Relaxed structures from a DFT study of C on Si's site at the Frank partial of vacancy type in Si (Fd-3m)

They can include metastable forms and reference structures, such as a clean host or a free molecule. Learned potentials proposed many of the starting structures, and made any amorphous part.

The defect in the dipole's cell (CSi615), relaxed in r2SCAN:
616
Lattice="21.269 -20.057 -2.2998 19.0102 20.057 1.6686 0 0 15.3992" pbc="T T T"
Si 31.853 -7.031 -0.553
Si 34.033 -6.039 -0.589
Si 34.036 -3.643 -0.615
Si 29.604 -3.124 -0.63
Si 36.273 -2.787 -0.622
Si 23 -13.377 -0.361
Si 23.033 -11.023 -0.364
Si 29.715 -10.585 -0.446
Si 25.259 -10.145 -0.391
Si 25.296 -7.782 -0.389
Si 20.743 -7.29 -0.353
Si 27.48 -6.765 -0.423
Si 27.518 -4.379 -0.406
Si 18.593 -1.136 -0.36
Si 18.44 -17.276 -0.343
Si 20.714 -16.522 -0.349
Si 20.745 -14.17 -0.342
Si 16.189 -13.32 -0.306
Si 16.203 -10.958 -0.296
Si 18.485 -10.337 -0.329
Si 18.503 -8.018 -0.334
Si 14.018 -6.885 -0.294
Si 20.737 -4.983 -0.345
Si 14.034 -4.55 -0.329
Si 16.34 -4.171 -0.342
Si 22.94 -4.204 -0.349
Si 22.8 -1.925 -0.251
Si 11.759 -9.724 -0.199
Si 11.729 -7.334 -0.166
Si 7.36 -6.059 -0.087
Si 24.922 -1.105 -0.127
Si 24.893 1.159 -0.06
Si 7.392 -3.639 -0.045
Si 9.662 -2.889 -0.048
Si 2.818 -0.383 0.04
Si 7.311 0.44 0.129
Si 9.548 -0.347 0.242
Si 27.179 1.2 0.336
Si 30.686 0.401 1.043
Si 32.915 -0.425 1.217
Si 30.705 -3.853 1.329
Si 32.894 -2.861 1.31
Si 13.18 -1.367 1.279
Si 39.697 -0.38 1.3
Si 37.448 0.396 1.275
Si 30.641 2.923 1.346
Si 30.71 -6.292 1.376
Si 15.458 -1.136 1.438
Si 32.905 3.66 1.358
Si 32.926 6.076 1.402
Si 26.372 -13.249 1.537
Si 26.399 -10.871 1.526
Si 28.578 -9.868 1.485
Si 28.613 -7.477 1.482
Si 24.149 -7.084 1.541
Si 26.364 -3.706 1.54
Si 15.433 1.13 1.534
Si 28.553 7.341 1.478
Si 28.523 9.73 1.513
Si 21.864 -17.287 1.573
Si 24.122 -16.487 1.567
Si 17.324 -14.12 1.61
Si 24.144 -14.122 1.56
Si 19.602 -13.415 1.587
Si 19.633 -11.073 1.59
Si 21.889 -10.294 1.564
Si 15.108 -10.1 1.636
Si 21.918 -7.955 1.565
Si 15.105 -7.755 1.625
Si 17.395 -7.244 1.592
Si 17.416 -4.946 1.584
Si 24.17 -4.739 1.557
Si 19.634 -4.228 1.58
Si 12.966 -3.656 1.595
Si 19.602 -1.924 1.574
Si 21.741 -1.148 1.637
Si 17.542 1.95 1.612
Si 26.268 6.881 1.611
Si 24.086 10.967 1.615
Si 24.097 13.331 1.623
Si 12.834 -10.656 1.707
Si 21.672 1.15 1.685
Si 17.36 4.229 1.683
Si 23.951 4.175 1.672
Si 12.775 4.427 1.741
Si 26.26 4.544 1.653
Si 19.56 5.004 1.675
Si 19.55 7.311 1.679
Si 14.993 7.811 1.715
Si 21.79 8.034 1.659
Si 15.023 10.171 1.715
Si 21.803 10.353 1.65
Si 17.252 11.043 1.686
Si 17.28 13.396 1.68
Si 19.537 14.184 1.661
Si 19.563 16.535 1.666
Si 21.837 17.288 1.659
Si 8.415 -7.005 1.821
Si 10.659 -6.375 1.784
Si 10.662 -3.954 1.834
Si 26.242 -1.354 1.814
Si 23.809 1.907 1.796
Si 12.802 6.806 1.754
Si 10.562 10.616 1.77
Si 3.978 -3.558 1.909
Si 6.249 -2.805 1.898
Si 3.997 2.801 1.943
Si 10.693 3.15 1.934
Si 6.232 3.664 1.935
Si 6.242 6.061 1.91
Si 8.42 7.065 1.878
Si 6.196 -0.39 2.028
Si 3.958 0.406 1.978
C 27.576 0.124 2.05
Si 10.568 0.682 2.225
Si 29.355 -0.522 2.739
Si 12.607 -0.117 3.147
Si 34.07 0.409 3.138
Si 34.037 -3.642 3.234
Si 29.491 -3.049 3.202
Si 36.275 -2.787 3.224
Si 36.307 -0.393 3.187
Si 31.855 -7.035 3.291
Si 34.034 -6.038 3.259
Si 34.033 2.822 3.269
Si 36.304 3.571 3.258
Si 29.623 3.961 3.315
Si 31.864 7.011 3.342
Si 29.714 -10.585 3.404
Si 27.469 -6.785 3.412
Si 27.49 -4.41 3.426
Si 16.454 -1.9 3.385
Si 29.62 6.379 3.376
Si 18.441 -17.276 3.507
Si 20.714 -16.522 3.5
Si 20.744 -14.171 3.507
Si 22.999 -13.379 3.487
Si 16.184 -13.325 3.543
Si 23.029 -11.026 3.484
Si 18.482 -10.34 3.519
Si 25.255 -10.15 3.454
Si 18.499 -8.022 3.513
Si 25.286 -7.79 3.456
Si 20.739 -7.295 3.492
Si 20.732 -4.989 3.498
Si 14.035 -4.55 3.522
Si 16.341 -4.17 3.509
Si 22.935 -4.214 3.485
Si 18.597 -1.136 3.492
Si 18.543 1.164 3.544
Si 14.224 1.586 3.455
Si 27.336 3.552 3.517
Si 25.184 7.75 3.542
Si 25.178 10.099 3.532
Si 27.448 10.661 3.456
Si 16.2 -10.962 3.553
Si 14.018 -6.885 3.556
Si 22.761 -1.938 3.55
Si 27.121 1.206 3.615
Si 20.685 1.935 3.61
Si 13.975 3.872 3.641
Si 20.654 4.24 3.598
Si 16.165 4.821 3.619
Si 22.873 4.954 3.592
Si 16.161 7.149 3.633
Si 22.892 7.252 3.58
Si 18.388 7.994 3.609
Si 18.405 10.327 3.606
Si 13.882 10.892 3.645
Si 20.66 11.094 3.581
Si 13.906 13.27 3.632
Si 20.684 13.434 3.581
Si 16.135 14.138 3.609
Si 22.962 14.134 3.557
Si 16.153 16.502 3.6
Si 18.412 17.299 3.594
Si 11.759 -9.724 3.65
Si 11.729 -7.335 3.684
Si 24.868 -1.116 3.657
Si 24.826 1.146 3.725
Si 11.667 7.502 3.692
Si 11.701 9.894 3.686
Si 7.361 -6.06 3.763
Si 7.393 -3.64 3.805
Si 9.663 -2.889 3.802
Si 9.561 6.331 3.802
Si 2.818 -0.384 3.891
Si 0.569 0.392 3.865
Si 7.367 2.878 3.863
Si 9.549 3.898 3.852
Si 7.313 0.44 3.98
Si 9.55 -0.348 4.093
Si 30.609 0.373 4.821
Si 32.886 -0.409 4.994
Si 30.687 -3.823 5.128
Si 32.884 -2.844 5.14
Si 13.18 -1.367 5.131
Si 39.698 -0.38 5.15
Si 37.449 0.396 5.122
Si 30.702 -6.274 5.199
Si 30.604 2.899 5.203
Si 32.877 3.649 5.206
Si 28.576 -9.862 5.332
Si 28.61 -7.469 5.325
Si 15.459 -1.137 5.289
Si 32.919 6.069 5.25
Si 28.557 7.338 5.327
Si 21.864 -17.286 5.422
Si 24.122 -16.486 5.417
Si 24.144 -14.121 5.409
Si 19.596 -13.423 5.436
Si 26.371 -13.247 5.386
Si 19.624 -11.084 5.439
Si 26.398 -10.868 5.374
Si 21.877 -10.314 5.414
Si 21.896 -7.981 5.415
Si 17.399 -7.241 5.442
Si 24.121 -7.134 5.391
Si 17.422 -4.943 5.433
Si 24.117 -4.808 5.408
Si 19.641 -4.224 5.428
Si 26.302 -3.86 5.383
Si 12.966 -3.656 5.446
Si 19.621 -1.919 5.421
Si 15.432 1.128 5.386
Si 26.281 6.843 5.441
Si 28.522 9.728 5.362
Si 17.318 -14.126 5.459
Si 15.111 -10.097 5.486
Si 15.109 -7.752 5.475
Si 21.769 -1.151 5.482
Si 21.725 1.148 5.531
Si 17.541 1.949 5.465
Si 17.361 4.228 5.534
Si 23.959 4.182 5.515
Si 26.274 4.489 5.462
Si 19.562 5.003 5.527
Si 19.552 7.31 5.529
Si 21.792 8.032 5.509
Si 21.804 10.351 5.5
Si 17.253 11.042 5.536
Si 24.088 10.965 5.464
Si 24.098 13.33 5.473
Si 17.281 13.395 5.531
Si 19.538 14.183 5.511
Si 19.563 16.535 5.516
Si 21.838 17.287 5.509
Si 12.838 -10.651 5.557
Si 10.659 -6.376 5.634
Si 26.046 -1.58 5.596
Si 23.872 1.914 5.65
Si 12.777 4.426 5.592
Si 12.803 6.805 5.605
Si 14.994 7.81 5.566
Si 15.024 10.17 5.565
Si 10.563 10.614 5.617
Si 8.415 -7.007 5.671
Si 10.662 -3.955 5.684
Si 6.249 -2.806 5.748
Si 8.419 7.065 5.728
Si 3.979 -3.56 5.759
Si 27.663 0.123 5.768
Si 3.958 0.407 5.827
Si 3.996 2.802 5.792
Si 10.694 3.15 5.784
Si 6.231 3.665 5.785
Si 6.242 6.061 5.76
Si 6.196 -0.391 5.878
Si 10.569 0.681 6.076
Si 29.681 -0.662 6.756
Si 36.287 -0.39 7.021
Si 12.61 -0.118 6.999
Si 34.036 0.405 6.959
Si 31.847 -7.023 7.125
Si 34.029 -6.033 7.102
Si 34.029 -3.638 7.068
Si 29.575 -3.119 7.077
Si 36.269 -2.784 7.066
Si 34.023 2.818 7.112
Si 36.296 3.566 7.104
Si 16.462 -1.899 7.233
Si 29.622 3.973 7.173
Si 29.627 6.388 7.23
Si 31.87 7.017 7.193
Si 20.711 -16.524 7.349
Si 22.998 -13.381 7.338
Si 23.029 -11.028 7.335
Si 29.713 -10.582 7.25
Si 25.257 -10.152 7.306
Si 25.289 -7.792 7.308
Si 20.736 -7.297 7.345
Si 27.477 -6.782 7.268
Si 27.502 -4.404 7.284
Si 22.927 -4.214 7.346
Si 18.607 -1.137 7.339
Si 14.228 1.585 7.308
Si 27.449 10.66 7.306
Si 18.437 -17.277 7.354
Si 20.742 -14.173 7.356
Si 16.186 -13.324 7.393
Si 16.2 -10.961 7.403
Si 18.482 -10.341 7.37
Si 18.497 -8.022 7.364
Si 14.02 -6.883 7.406
Si 20.728 -4.99 7.353
Si 14.038 -4.548 7.371
Si 16.344 -4.169 7.358
Si 22.752 -1.935 7.423
Si 18.56 1.163 7.388
Si 20.707 1.93 7.45
Si 27.324 3.66 7.422
Si 20.662 4.236 7.445
Si 22.881 4.952 7.443
Si 22.897 7.25 7.429
Si 25.192 7.733 7.38
Si 25.182 10.086 7.374
Si 20.662 11.092 7.431
Si 20.685 13.432 7.431
Si 22.964 14.13 7.408
Si 16.152 16.502 7.448
Si 18.412 17.299 7.443
Si 11.762 -9.721 7.501
Si 11.731 -7.332 7.534
Si 24.858 -1.118 7.524
Si 13.977 3.871 7.492
Si 16.168 4.82 7.47
Si 16.162 7.148 7.484
Si 11.666 7.502 7.541
Si 18.391 7.992 7.46
Si 11.701 9.894 7.534
Si 18.406 10.325 7.457
Si 13.881 10.893 7.494
Si 13.905 13.27 7.48
Si 16.134 14.139 7.457
Si 7.361 -6.062 7.613
Si 24.855 1.147 7.597
Si 7.393 -3.641 7.655
Si 9.662 -2.89 7.652
Si 2.818 -0.383 7.74
Si 0.57 0.393 7.714
Si 27.134 1.368 7.685
Si 7.367 2.878 7.713
Si 9.548 3.898 7.702
Si 9.56 6.331 7.651
Si 7.311 0.439 7.829
Si 9.548 -0.348 7.942
Si 30.718 0.367 8.745
Si 32.952 -0.421 8.876
Si 30.726 -3.874 9.005
Si 32.906 -2.857 8.998
Si 13.189 -1.369 8.98
Si 39.691 -0.379 8.993
Si 37.439 0.395 8.963
Si 30.716 -6.305 9.063
Si 15.469 -1.137 9.14
Si 30.617 2.904 9.055
Si 32.886 3.653 9.057
Si 32.922 6.072 9.101
Si 26.371 -13.25 9.237
Si 26.398 -10.872 9.225
Si 28.577 -9.868 9.184
Si 28.613 -7.478 9.179
Si 24.124 -7.132 9.242
Si 26.309 -3.851 9.237
Si 15.445 1.128 9.235
Si 28.557 7.344 9.18
Si 28.525 9.732 9.214
Si 21.861 -17.288 9.272
Si 24.12 -16.488 9.267
Si 17.32 -14.125 9.31
Si 24.143 -14.123 9.26
Si 19.598 -13.422 9.287
Si 19.625 -11.083 9.29
Si 21.879 -10.312 9.265
Si 15.11 -10.098 9.337
Si 21.898 -7.98 9.266
Si 15.108 -7.753 9.325
Si 17.397 -7.242 9.293
Si 17.419 -4.944 9.285
Si 24.123 -4.804 9.261
Si 19.638 -4.225 9.282
Si 12.969 -3.656 9.295
Si 19.611 -1.92 9.279
Si 21.753 -1.149 9.347
Si 17.557 1.946 9.314
Si 26.273 6.883 9.315
Si 24.092 10.952 9.314
Si 24.1 13.321 9.322
Si 12.837 -10.652 9.408
Si 21.715 1.15 9.391
Si 17.367 4.225 9.384
Si 23.955 4.18 9.372
Si 12.775 4.427 9.44
Si 26.26 4.549 9.357
Si 19.57 4.998 9.377
Si 19.556 7.306 9.379
Si 14.993 7.811 9.415
Si 21.797 8.029 9.36
Si 15.023 10.171 9.413
Si 21.806 10.348 9.35
Si 17.253 11.043 9.385
Si 17.28 13.396 9.379
Si 19.537 14.184 9.36
Si 19.564 16.535 9.364
Si 21.838 17.288 9.358
Si 8.415 -7.005 9.521
Si 10.66 -6.375 9.484
Si 10.664 -3.954 9.535
Si 26.067 -1.566 9.453
Si 23.86 1.91 9.504
Si 12.802 6.806 9.453
Si 10.559 10.622 9.458
Si 3.978 -3.559 9.607
Si 6.248 -2.805 9.597
Si 3.996 2.802 9.642
Si 10.693 3.151 9.634
Si 6.231 3.665 9.634
Si 6.241 6.062 9.608
Si 8.418 7.067 9.576
Si 6.194 -0.39 9.728
Si 27.675 0.144 9.728
Si 3.955 0.407 9.678
Si 10.568 0.682 9.924
Si 29.708 -0.668 10.624
Si 12.609 -0.116 10.843
Si 34.076 0.406 10.829
Si 34.046 -3.645 10.925
Si 29.588 -3.129 10.926
Si 36.28 -2.786 10.92
Si 36.311 -0.393 10.883
Si 31.858 -7.041 10.987
Si 34.036 -6.04 10.956
Si 34.031 2.819 10.964
Si 36.301 3.568 10.955
Si 29.624 3.966 11.027
Si 31.869 7.016 11.043
Si 29.713 -10.582 11.105
Si 27.48 -6.783 11.119
Si 27.51 -4.405 11.135
Si 16.465 -1.899 11.089
Si 14.226 1.586 11.149
Si 29.627 6.385 11.079
Si 18.44 -17.277 11.205
Si 20.714 -16.524 11.2
Si 20.743 -14.172 11.207
Si 22.999 -13.38 11.188
Si 16.186 -13.324 11.244
Si 23.03 -11.028 11.185
Si 18.483 -10.34 11.22
Si 25.258 -10.152 11.157
Si 18.499 -8.021 11.215
Si 25.291 -7.792 11.158
Si 20.738 -7.295 11.196
Si 20.732 -4.988 11.204
Si 14.037 -4.549 11.222
Si 16.344 -4.169 11.21
Si 22.932 -4.211 11.198
Si 18.611 -1.137 11.202
Si 18.565 1.163 11.246
Si 25.181 10.089 11.238
Si 27.448 10.662 11.157
Si 16.201 -10.961 11.253
Si 14.019 -6.884 11.256
Si 22.761 -1.932 11.278
Si 20.713 1.93 11.316
Si 27.326 3.66 11.294
Si 13.977 3.872 11.34
Si 20.664 4.235 11.302
Si 16.168 4.822 11.316
Si 22.883 4.95 11.301
Si 16.162 7.149 11.331
Si 22.898 7.249 11.284
Si 25.192 7.736 11.26
Si 18.39 7.994 11.306
Si 18.405 10.327 11.305
Si 13.88 10.895 11.341
Si 20.661 11.093 11.279
Si 13.903 13.272 11.325
Si 20.684 13.433 11.28
Si 16.132 14.14 11.304
Si 22.963 14.131 11.254
Si 16.15 16.504 11.292
Si 18.41 17.3 11.289
Si 11.76 -9.724 11.352
Si 11.73 -7.334 11.384
Si 24.868 -1.112 11.38
Si 11.664 7.506 11.388
Si 11.698 9.899 11.379
Si 7.361 -6.059 11.463
Si 7.393 -3.639 11.505
Si 9.662 -2.889 11.501
Si 24.849 1.154 11.459
Si 9.559 6.334 11.5
Si 2.811 -0.384 11.589
Si 0.559 0.391 11.564
Si 27.123 1.377 11.638
Si 7.366 2.879 11.563
Si 9.547 3.9 11.551
Si 7.312 0.441 11.678
Si 9.549 -0.347 11.791
Si 30.73 0.371 12.594
Si 32.959 -0.422 12.729
Si 32.915 -2.859 12.847
Si 13.179 -1.367 12.827
Si 37.437 0.395 12.83
Si 30.72 -6.306 12.914
Si 30.739 -3.877 12.853
Si 39.69 -0.38 12.854
Si 30.624 2.901 12.906
Si 32.89 3.652 12.907
Si 28.576 -9.862 13.038
Si 28.612 -7.468 13.035
Si 15.457 -1.137 12.987
Si 32.923 6.07 12.951
Si 28.555 7.341 13.029
Si 21.863 -17.286 13.123
Si 24.121 -16.486 13.117
Si 24.144 -14.121 13.11
Si 19.598 -13.421 13.137
Si 26.371 -13.247 13.088
Si 19.626 -11.082 13.14
Si 26.399 -10.868 13.077
Si 21.88 -10.31 13.115
Si 21.901 -7.977 13.116
Si 17.398 -7.241 13.143
Si 24.127 -7.128 13.092
Si 17.422 -4.943 13.135
Si 24.129 -4.801 13.112
Si 19.642 -4.223 13.133
Si 26.318 -3.849 13.089
Si 12.966 -3.655 13.144
Si 19.632 -1.917 13.138
Si 15.431 1.129 13.08
Si 28.521 9.73 13.063
Si 17.321 -14.125 13.16
Si 15.108 -10.1 13.186
Si 15.108 -7.754 13.175
Si 21.782 -1.149 13.213
Si 17.539 1.95 13.156
Si 17.361 4.229 13.232
Si 23.966 4.179 13.23
Si 19.563 5.004 13.224
Si 26.28 6.848 13.188
Si 19.551 7.311 13.228
Si 21.792 8.032 13.209
Si 21.804 10.351 13.2
Si 17.251 11.044 13.233
Si 24.087 10.967 13.164
Si 24.098 13.332 13.171
Si 17.277 13.397 13.228
Si 19.535 14.185 13.209
Si 19.56 16.536 13.214
Si 21.835 17.287 13.207
Si 12.834 -10.657 13.258
Si 10.659 -6.375 13.334
Si 26.075 -1.568 13.315
Si 21.733 1.149 13.257
Si 12.775 4.429 13.288
Si 26.282 4.494 13.259
Si 12.8 6.809 13.302
Si 14.993 7.812 13.263
Si 15.021 10.173 13.262
Si 10.564 10.611 13.315
Si 8.415 -7.005 13.371
Si 10.662 -3.954 13.384
Si 6.247 -2.805 13.447
Si 23.882 1.911 13.38
Si 8.418 7.067 13.428
Si 3.977 -3.557 13.457
Si 3.955 0.407 13.526
Si 3.995 2.802 13.492
Si 10.694 3.151 13.482
Si 6.23 3.665 13.484
Si 6.241 6.062 13.46
Si 6.194 -0.39 13.576
Si 27.67 0.137 13.686
Si 10.568 0.683 13.774
Si 29.738 -0.663 14.467
Si 36.29 -0.393 14.747
Si 12.607 -0.117 14.695
Si 34.042 0.402 14.703
Si 34.033 2.819 14.815
Si 36.303 3.567 14.806
Si 16.452 -1.901 14.932
Si 29.619 3.958 14.875
Si 29.615 6.379 14.926
Si 31.862 7.008 14.893
Si 14.225 1.587 15.002
Si 27.448 10.662 15.006
Si 18.538 1.164 15.086
Si 20.678 1.936 15.148
Si 20.655 4.241 15.147
Si 22.875 4.954 15.146
Si 22.892 7.252 15.132
Si 25.182 7.756 15.095
Si 25.177 10.102 15.08
Si 20.659 11.095 15.129
Si 20.683 13.434 15.129
Si 22.962 14.134 15.105
Si 16.15 16.503 15.15
Si 18.41 17.299 15.144
Si 27.35 3.528 15.21
Si 13.974 3.873 15.189
Si 16.165 4.823 15.166
Si 16.16 7.15 15.181
Si 11.666 7.504 15.242
Si 18.388 7.995 15.157
Si 11.7 9.896 15.236
Si 18.404 10.328 15.154
Si 13.881 10.893 15.194
Si 13.905 13.271 15.181
Si 16.134 14.139 15.158
Si 0.569 0.392 15.415
Si 7.367 2.878 15.412
Si 9.549 3.898 15.401
Si 9.56 6.331 15.351
